Simulation summary

At the DFT-r2SCAN level, purple plague (AuAl2) (Fm-3m) shows a shear modulus of 45 GPa and an E of 119 GPa.
At the DFT-r2SCAN level, Y$_3$Sc$_2$Pt$_3$ (P6$_3$/mcm, no. 193) shows a bulk modulus B$_0$ of 89 GPa.
According to r2SCAN+rVV10, HgBe$_7$Te$_8$ (Pm, no. 6) has a ρ of 5.58 g/cm³, an energy above the convex hull of competing phases of 42 meV atom⁻¹ and a cohesive energy (E$_{coh}$) of 3.37 eV atom⁻¹.
At the DFT-r2SCAN level, Ir2CuB2 (P-3m1) shows a magnetic moment per atom of 0.00 μ_B/atom.
According to the study of a defect (r2SCAN+rVV10, against HSE06's band edges), $\mathrm{H_{i}}$ in ordered Cd$_{0.75}$Zn$_{0.25}$Te (Pmn2$_1$, no. 31) has a defect formation energy (DFE) with E$_F$ at the center of the band gap, under defect-favoring growth conditions of 2.05 eV.
According to r2SCAN+rVV10, Ge$_9$Se$_{16}$F$_4$ (P1, no. 1) has a volume of 25.9 Å3/atom.
According to RPBE, the Sc$_2$CoNi$_2$Si (101) surface (Amm2, no. 38) has a N adsorption energy (RPBE) of -1.21 eV.
According to r2SCAN+rVV10, RbHfReN$_4$ (R$\bar{3}$m, no. 166) has a theoretical energy gap of 2.17 eV.
At the DFT-r2SCAN level, Fe$_3$O$_3$(AsO$_4$) (R3m, no. 160) shows a volume of 12.0 Å3/atom.
According to DFT-r2SCAN, SnSeS (P3m1, no. 156) has a volume of 26.1 Å3/atom.
According to DFT-r2SCAN, $\mathrm{V_{O}}^{0}$ in TiGeO$_4$ (Cmmm, no. 65) (remark: unsure) has a net magnetic moment of the vacancy supercell relative to the pristine supercell of 0.00 μ_B.
At the DFT-r2SCAN level, the RbAlTiO$_4$ (100) surface (Pna2$_1$, no. 33) shows an E$_{vac}$ − E$_{VBM}$ of 5.66 eV.
At the r2SCAN+rVV10 level, GeSiS3 (Pc) shows a formation energy per atom of -0.53 eV atom⁻¹.
According to derived from HSE06, and from the study of self-trapping (r2SCAN, with the carrier's self-interaction removed), with any spin-orbit correction, NaMgAlH$_6$ (P321, no. 150) has a theoretical separation of the self-trapped hole level from the CBM (any SOC correction included in the gap) of 1.24 eV.
At the DFT-r2SCAN level, the MnCo$_5$Pt$_4$ (11$\bar{2}$) surface (C2/m, no. 12) shows a specific surface energy of 1.80 J m⁻².
According to DFT-r2SCAN, BiScO3 (Pnma) has a formation energy per atom of -2.53 eV atom⁻¹.
At the a learned potential, on a structure that the potential relaxed and DFT didn't level, Sr$_4$C$_7$ (I$\bar{4}$2d, no. 122) shows a volume of the MLFF-optimized structure without DFT optimization of 17.79 Å3/atom, a formation energy from a machine-learning potential on its own relaxed structure without DFT relaxation of -0.117 eV atom⁻¹ and a MLP-predicted formation energy with respect to competing phases for a structure relaxed by the MLP only, without DFT of 71 meV atom⁻¹.
According to r2SCAN+U, Ni$_4$Ta$_2$O$_9$ (P$\bar{3}$c1, no. 165) has a mean specific surface energy of the Wulff polyhedron of 1.23 J m⁻², a fractional area of the dominant set of symmetry-equivalent faces on the Wulff polyhedron of 41 %, a Wulff shape flatness of 1, a Wulff shape elongation of 1.04, a sphericity of the Wulff shape of 0.92 and a nanoparticle formation energy (size 5 nm) of -2.046 eV atom⁻¹.
According to DFT-r2SCAN, the RbAgHfTe$_2$S (11$\bar{1}$) surface (P2$_1$/m, no. 11) has a specific surface energy of 0.32 J m⁻².
At the DFT-r2SCAN level, $\mathrm{H_{i}}$ in FeCo$_7$Si$_{16}$ (Fm$\bar{3}$m, no. 225) shows a binding energy of a single interstitial H atom of -0.51 eV, a change in cell volume induced by one extra hydrogen atom of 2.0 Å3 and a M$_{tot}$(host cell + one H atom) − M$_{tot}$(host cell) of 0.00 μ_B.
At the DFT-r2SCAN level, Hf$_2$Ta$_4$Rh$_5$Ir$_2$Sb$_7$ (P1, no. 1) shows a volume of 20.7 Å3/atom.
According to DFT-r2SCAN, the (21-34) surface of Sc7AlO12 (R-3) has a specific surface energy of 1.46 J m⁻².
At the the study of doping limits (r2SCAN+rVV10, against HSE06's band edges) level, ScGaS$_3$ (Cmc2$_1$, no. 36) shows a p-type doping limit relative to the valence band maximum of 0.38 eV, an n-type doping limit (E$_{CBM}$ − E$_F$) of 0.04 eV and a lower of the n-type and p-type doping limits of 0.04 eV.
According to r2SCAN+rVV10, V$_7$CH$_3$Se$_{14}$ (P3, no. 143) has a ρ of 4.85 g/cm³, an energy above the convex hull of competing phases of 43 meV atom⁻¹, a cohesive energy (E$_{coh}$) of 4.20 eV atom⁻¹ and a density of states at the Fermi level of 0.26 per eV per atom.
At the r2SCAN+rVV10 level, Li2Sr2AgAsTe2 (P63/mmc) shows a magnetic moment per atom of 0.00 μ_B/atom.
According to DFT-r2SCAN, the (20-1) surface of Y4Ga2O9 (C2/m) has an E$_{vac}$ − E$_{VBM}$ of 6.03 eV.
At the DFT-r2SCAN level, LuSc$_2$P$_3$ (P$\bar{3}$m1, no. 164) shows a formation energy per atom of -1.72 eV atom⁻¹.
According to DFT-r2SCAN, BaFe2Co (Cmcm) has a formation energy per atom of 0.45 eV atom⁻¹.
At the DFT-HSE06 level, Ag$_2$GeO$_3$ (I4/m, no. 87) shows a theoretical energy gap of 1.71 eV. Experimentally, Ag2GeO3 (phase not stated) has a band gap of 1.8 eV.
According to DFT-r2SCAN, $\mathrm{V_{N}}^{0}$ in Be$_4$ThN$_4$ (I4$_1$/amd, no. 141) (nitrogen-rich environment) has an energy of formation of 3.96 eV.
According to DFT-HSE06, Zn3MoN4 (Pbca) has a theoretical energy gap of 3.09 eV.
According to r2SCAN+rVV10, ScTe (P6$_3$/mmc, no. 194) has a Wulff shape elongation of 1.18, a Wulff shape flatness of 1, a fractional area of the dominant set of symmetry-equivalent faces on the Wulff polyhedron of 54 %, a mean specific surface energy of the Wulff polyhedron of 0.79 J m⁻², a nanoparticle formation energy (size 5 nm) of -1.187 eV atom⁻¹ and a sphericity of the Wulff shape of 0.93.